Computed values

Crystal; Theory; Remark; Result
dissociation of WOCl₂ into WOCl and Cl in the gas phase; B2GP-PLYP-D3(BJ)//ωB97X-D3(BJ); "not checked against measurements; a ground state's spin is unsure"; bond dissociation energy at 0 K 4.71 eV
gas-phase reaction CH3N(CH3)CH2CHNCH3 → HN(CH3)2 + CH2CHNCH2; transition-state theory on ωB97M(2)//PBE0-D3(BJ) with Lindemann falloff; the same calculation in ωB97M-V missed its lab check on main-group rates; log10 k(T, p) in s⁻¹ for T = 300 °C, p = 100 Pa, bath gas N₂ -16.3